Crystal	Space group	System	Theory	Formation enthalpy [eV/atom]
Na4GaAl2Si3O12Cl	Cc	-	r²SCAN	-2.78
AgCu2PS4	I-4	-	r²SCAN	-0.30
Sc2Zr3N4	P-3m1	-	r²SCAN	-1.79
Ba3Sb2P	P-62m	-	HSE	-1.16
CaAu$_2$O$_4$	I4$_1$/a	-	r2SCAN+U	-1.32
SrHgS2	R-3m	-	HSE	-1.28
Mg4MnTe4Se	I-4	-	r2SCAN+rVV10	-1.00
HfTi$_2$C	C2/m	-	r²SCAN	-0.46
Tl$_3$TaSe$_4$	I$\bar{4}$3m	-	r2SCAN+rVV10	-0.68
KTaWO$_6$	Ima2	-	r²SCAN	-2.69
Mg$_2$InSbN$_4$	Pc	-	r²SCAN	-0.44
Y4Zr3O12	P-1	-	r2SCAN0	-3.92
Ni$_7$Cu$_2$	P$\bar{3}$1m	-	r²SCAN	0.04
Sc$_3$Pt$_4$Zn	P4/mmm	-	r²SCAN	-1.16
Rb3Cd4	Cmcm	-	r2SCAN+rVV10	-0.03
Tm$_5$Y$_{11}$O$_{24}$	P1	-	r²SCAN	-3.91
Ti4MoTe4	I4/m	no spin	r2SCAN+rVV10	-0.74
V$_2$Cu	P2$_1$/m	-	OFR2	0.04
MgBeSn$_2$As$_4$	I$\bar{4}$	-	r2SCAN+rVV10	-0.30
Sc$_2$UO$_6$	P321	-	r²SCAN	-3.57
CdIn$_4$Sb$_4$Se	R3m	-	r²SCAN	-0.33
La$_3$Pd$_7$Ge$_4$	Immm	-	r²SCAN	-0.81
Mg$_3$Hg$_2$Se$_5$	C2	-	r2SCAN+rVV10	-0.95
CaZnAl$_3$	I4mm	-	r²SCAN	-0.31
PbBiVO$_5$	C2/m	-	r²SCAN	-1.94
TmBO$_3$	Ama2	-	r2SCAN+rVV10	-3.37
MgNiGa$_4$	Cmcm	-	r²SCAN	-0.22
LuTa$_3$O$_9$	P2$_1$/m	-	r2SCAN+rVV10	-3.33
BiSc4Te3	P-6m2	-	r2SCAN+rVV10	-1.25
LaZn3As3	Pnma	-	r²SCAN	-0.72
K2AgNbS4	Fddd	-	r²SCAN	-1.19
BaGa$_2$Sb$_2$O$_7$	R32	-	HSE	-1.91